Calculated properties

* Si (Fd3̄m), interstitial sulfur atom at a pure-edge Lomer dislocation, Burgers vector 1/2⟨110⟩, line along ⟨110⟩, glide plane (001), core structure: 5/7 ring, one defect per 15.4 Å of line: r2SCAN (remark: the crystal between the cell's cores is strongly sheared) shortest bond length of S at the dislocation core in the 0 charge state 2.13 Å, Löwdin Q(S), core site, charge state 0 -0.28 e, distance of the lowest-energy site from the dislocation core centre, charge state 0 1.7 Å, Voronoi excess volume, before segregation, of its most favourable core site at charge 0 9.0 %
* Rh (Fm-3m), interstitial S at the 1/2⟨110⟩ 60° dislocation, Burgers vector 1/2⟨110⟩, line along ⟨110⟩, glide plane (111), one defect per 8.0 Å of line: PBEsol S nearest-neighbour distance at the dislocation core 2.14 Å, Löwdin Q(S), core site 0.34 e, core-centre distance of the minimum-energy site 4.8 Å, excess Voronoi volume of its most stable site in the clean dislocation core 5.6 %